Simulation summary

Task: estimate the DFT (PBEsol) result for WTa₂ZrC₄ (Cmmm) (+3% biaxial (010) strain at constant perpendicular cell length).
Answer: electronic DOS in a window of about ±0.2 eV centered on the Fermi energy 0.335 states/eV per atom

Task: estimate the DFT (PBE) result for TiNbSi₄ (F222).
Answer: electronic DOS in a window of about ±0.2 eV centered on the Fermi energy 0.262 states/eV per atom

Task: estimate the PBE+D2 result for SnAgN (P6₃mc) (with the lattice vectors of NaSnN) (remark: doubtful).
Answer: electronic DOS in a window of about ±0.2 eV centered on the Fermi energy 0.048 states/eV per atom

Task: estimate the DFT (PBE) result for WScSiGe (Pmc2₁).
Answer: electronic DOS in a window of about ±0.2 eV centered on the Fermi energy 0.635 states/eV per atom

Q: What does DFT (PBEsol) give for Mo₂TaSc (P2/m)?
A: The electronic DOS in a window of about ±0.2 eV centered on the Fermi energy is 0.976 states/eV per atom and the mean Fermi speed is 4.092 10⁵ m/s.

Q: What does DFT (PBEsol) give for CuZr (Pm-3m)?
A: The electronic DOS in a window of about ±0.2 eV centered on the Fermi energy is 1.351 states/eV per atom, the mean Fermi speed is 3.065 10⁵ m/s and the maximum site-projected spin moment is 0.000 Bohr magnetons.

Q: What does DFT-LDA give for TiMoSe4 (P-6m2)?
A: The electronic DOS in a window of about ±0.2 eV centered on the Fermi energy is 0.247 states/eV per atom.

Task: estimate the DFT (PBEsol) result for Nb₃As (Pm3̄n) (+3.38% shear, axes [001] and [110]) (remark: doubtful).
Answer: electronic DOS in a window of about ±0.2 eV centered on the Fermi energy 0.461 states/eV per atom